| formula | symmetry | system | theory | remark | result |
|---|---|---|---|---|---|
| polar dissociation of an isolated MoCl3Br molecule to MoCl3⁺ and Br⁻ by electron impact | - | - | r2SCAN-D4//ωB97X-D3(BJ) | not checked against measurements | thermodynamic threshold energy at 0 K 8.53 eV |
| Ca and Ge co-doped wurtzite AlN (25% and 25% of cation sites, respectively) | - | zero pressure, one Al24Ca12Ge12N48 SQS | PBEsol | the same calculation in r2SCAN+rVV10 missed its lab check | high-frequency dielectric constant perpendicular to the c axis 5.41; high-frequency relative permittivity ε∞ along c 5.53 |
| an O vacancy in a stack of monoclinic HfO2(010) between Mo(110) electrodes | - | 4.0 Å from the electrode's outer plane at interface 1, in the monoclinic HfO2, at a site bonded to 4 Hf, 9.4×10¹³ per cm² | LAK | one site in one model; not checked against measurements | defect formation energy at the electrode Fermi level, referenced to O2 molecules 6.62 eV; O scavenging energy, site to electrode interstitial (negative if favorable) 6.01 eV; E(O moved to nearer interface) − E(O at this site) 1.99 eV |
| TiSi2(001) (Strukturbericht C54, clean surface) | - | Ga atom (bonded to 3 C, and to Si and Ti of the surface) of intact adsorbed GaMe3, θ = 0.64 nm⁻² | PBEsol ΔSCF on r2SCAN+rVV10 geometries | not checked against measurements; the thin slab distorts; the surface is metastable, as it has a lower form; at best metastable, as a reacted form is lower | core-level Ga 2p3/2 binding-energy shift (relative to Ga bonded to 3 C in gaseous GaMe3, after adding the adsorbate-free surface's work function) -3.00 eV |
| polar orthorhombic (Pca21) Hf0.5Zr0.5O2 with Sr on 3.12% of the cation sites and compensating vacancies on 1.56% of the O sites | - | (001) film at -1% biaxial strain, one quasi-random Zr16Hf15SrO63 cell | r2SCAN+rVV10 | - | volume per cation site 33.31 Å^3; mean displacement of the anions along the polar axis from the cubic fluorite positions 0.289 angstrom; (σxx + σyy)/2 with z along the plane normal, tensile positive -4.6 GPa |
| HF-induced Ge–H bond breaking in the SiGe model cluster GeH(SiH3)(OH)–H in water | - | associative attack at 1 molar etchant, with 3 more water molecules included explicitly | r2SCAN-D4/SMD//B3LYP-D4 | this method missed its lab check; the change with temperature is unreliable; ωB97M-V's barriers for Ge and SiGe are far above those from measured etch rates | per-bond log10 TST rate (rate in s⁻¹) for 1 M etchant at T = 80 °C -4.2 |
| gas-phase dissociative electron attachment e⁻ + Si(vinyl)2 → Si(vinyl) + C2H3⁻ | - | - | CCSD(T)//ωB97X-D3(BJ) | not checked against measurements | thermodynamic threshold energy at 0 K 2.97 eV |
| Al substituting for Si at the (112)[1-10] symmetric tilt grain boundary in C11b MoSi2 | - | one solute atom per 0.82 nm² | PBEsol | not checked against measurements | free-surface minus interface segregation energy per solute atom (Rice-Wang, negative = embrittling), with the most stable site on either fracture surface 0.24 eV |
| H3PO4-mediated Zr–O bond scission in the ZrO2 model cluster Zr(OH)3-OZr(OH)3 in water | - | 3 additional explicit waters, etchant concentration 1 mol L⁻¹, via initial coordination of the entering ligand to the metal, not the lowest route located | r2SCAN-D4/SMD//B3LYP-D4 | this method missed its lab check; rough, as a constrained structure stands in for a saddle; the metal has fewer neighbors than in many solids, so may react far more easily than its film; the metal may hold too few waters; ωB97M-V's barriers on metals are below measured ones; forms with a further bridge, which can be much lower, were left out | activation free energy at 25 °C (largest rise from the reactants or any earlier minimum) 61.9 kJ/mol |
| CH2NH adsorbed on Cu(111) | - | - | RPBE//rev-vdW-DF2 | the same calculation in rev-vdW-DF2 missed its lab check | binding energy to the surface (negative if bound) -0.18 eV; formation energy referenced to gas-phase CH4, NH3 and H2 2.28 eV |
| clean (111) surface of iridium | - | adsorbed product of the step SiH2Cl* → SiH2* + Cl* (earlier: SiH2Cl2 dissociates at its bond to Cl), θ = 0.98 nm⁻² | r2SCAN on r2SCAN+rVV10 geometries | one H had left the Si atom beforehand, which the equation doesn't show; the product may have lower forms | work function after adsorption 4.92 eV |
| cubic C | Fd-3m | substitutional Y, electrically neutral, paramagnetic with 1 unpaired e⁻ | HSE06 | from a small supercell, whose images affect the defect strongly; rough, as an atom is too loosely held to be harmonic | on-site force constant of Y along the softest direction 18.2 eV/Å²; on-site IFC of Y (intermediate axis) 35.8 eV/Å²; Y self-force constant along the stiffest principal axis 52.4 eV/Å² |
| oxygen vacancy in amorphous In–Ga–O (In:Ga = 3:1) | - | structure 3, 180 atoms per cell, EF = EC, μ = ½E(O2) | HSE06 (relaxed in HSE06) | a learned potential made the glass; not checked against measurements | sum of the lowest formation energy and the long-range migration barrier, charge +2 3.06 eV |
| O2_i molecule in a-In-Ga-Zn-O at an In:Ga:Zn atomic ratio of 3:2:1 | - | void-adjacent site, q = 0 geometry: triplet O2, d(O–In) = 2.63 Å, no metal bond on the second O, EF = E_CBM, referenced to gas-phase O2 | HSE06 | a learned potential made the glass; not checked against measurements, and a related check on crystals missed; without dispersion; one site in one model | formation energy of the defect in the 0 charge state 1.01 eV; formation energy of the defect in the -1 charge state 0.00 eV; formation energy of the defect in the -2 charge state -0.14 eV |
| amorphous InGaZnO4 of low density (5.24 g/cm³) | - | O atom (bonded to 4 In; to 3 In without the defect; 3.48 Å from the defect) at an O vacancy (charge 0; the missing O was bonded to 2 In and 1 Ga; nearest metals In at 1.7 Å, In at 1.8 Å, Ga at 2.2 Å, Ga at 2.9 Å and In at 3.4 Å) | r2SCAN | not checked against measurements; a learned potential made the glass; with the core hole its sign may differ | O 1s BE shift (initial state only) vs. mean O BE of the defect-free film -0.65 eV; initial-state O 1s core-level binding energy shift relative to the same atom in the defect-free structure -0.16 eV |
| atomic Cl adsorbed on fluorinated bixbyite Y2O3(111), with 9.3 F per nm² | - | θ = 0.52 nm⁻² | HSE06-D3//r2SCAN+rVV10 | not checked against measurements; the program warned about an electronic state; a self-trapped state could be lower; the gap nearly closes, so it's sensitive to the cell and method; one of several forms of this termination | ΔE_ads (negative means binding) -0.60 eV; adsorption energy referenced to half a gas-phase Cl2 molecule 0.72 eV |
| bare GaN(11-20) | - | reaction Zn (adatom) + Ga (top layer) → Zn (top layer) + Ga (adatom) (an adatom's exchange into the top layer), 1.14 nm² slab cell | RPBE//r2SCAN+rVV10 | not checked against measurements | energy change of the reaction 0.26 eV; ΔE to the best-site product found 0.28 eV |
| diamond cubic Si | - | interstitial Tc, charge -1, spin 1, about Td symmetry, nucleus: Si with 4 Si at 2.31 to 2.36 Å, 4.77 Å from the atom with the most spin, mean of 4 alike | HSE06 | sensitive to the k-mesh; the isotropic part lacks core polarization | ²⁹Si A-tensor principal component of least magnitude 6.59 MHz; ²⁹Si principal hyperfine coupling constant (intermediate in magnitude) 6.59 MHz; largest-magnitude principal component of A(²⁹Si) 7.12 MHz |
| AlN(0001), with NH2 on three in four of the top Al atoms and NH3 on the rest | - | reaction N-H* + MoO2Br2 → N-MoOBr2(OH)*, 1.00 nm² cell | optB88-vdW//r2SCAN+rVV10 | r2SCAN+rVV10 missed its lab check on barriers; a lower path may exist; a proton moves first, over the path's highest saddle; includes a surface proton's move; other bonds change too; the polar slab has an unscreened field | activation barrier relative to the adsorbed state 0.19 eV |
| dissociation of adsorbed CH2OH into adsorbed HCHO and H on the Al/Ir-terminated IrAl(110) surface | - | - | harmonic transition-state theory on optB88-vdW//rev-vdW-DF2 | the same calculation in rev-vdW-DF2 missed its lab check on barriers | log10 kf(200 °C) in s⁻¹ 9.2; log10 kf(300 °C) in s⁻¹ 9.8; log10 kf(400 °C) in s⁻¹ 10.2; 300 °C reverse rate constant per site at unit coverages, log10(k/s⁻¹) 5.7 |
| As DB with one Al, one Ga and one In back bond near the Al2O3/As-terminated In0.5Ga0.5As(001) interface | - | 1.1 Å into the In0.5Ga0.5As from interface 1, the upper As-terminated (001) face of In0.5Ga0.5As against Al2O3, total charge 0, reaction: among the atoms of As• + H2O, a step that breaks O-H and forms As-H | r2SCAN + harmonic transition-state theory | one path at one site in one model; a more direct path may be much lower; may include a change elsewhere in the stack; only H's modes are counted; no tunnelling; not checked against measurements | KIE (kH/kD) of the forward reaction at 125 °C 4.4; KIE (kH/kD) of the forward reaction at 400 °C 2.4 |
| gaseous TaMeCl3 | - | name: trichloro(methyl)tantalum | binary-encounter-Bethe (BEB) theory on Hartree-Fock orbitals with an ωB97M-V threshold | not checked against measurements; Hartree-Fock's electronic state may differ from DFT's | σ_max (total electron-impact ionization) 16.1 Å²; E(σ_max) for electron-impact ionization 72 eV |
| one Re atom on free-standing monolayer 1H-MoS2 with O in place of one S of the upper face | - | - | rev-vdW-DF2 on r2SCAN+rVV10 geometries | not checked against measurements | Eb for penetration through the sheet, from the most stable site 3.08 eV |
| amorphous indium gallium zinc oxide with an atomic ratio of In:Ga:Zn = 2:2:1 | - | O atom (bonded to 1 In, 2 Ga and 1 Zn; 2.40 Å from the defect) at interstitial H (charge -1; as H on metal; nearest metals Ga at 1.8 Å, Zn at 1.9 Å, In at 2.0 Å, Ga at 3.3 Å and Zn at 3.7 Å) | r2SCAN | not checked against measurements; a learned potential made the glass; usually not the lowest form at this charge; without the cell's charged background, about 0.2 eV higher per unit of positive charge; with the core hole its sign may differ | O 1s BE shift (initial state only) vs. mean O BE of the defect-free film -0.17 eV; initial-state O 1s core-level binding energy shift relative to the same atom in the defect-free structure -0.09 eV |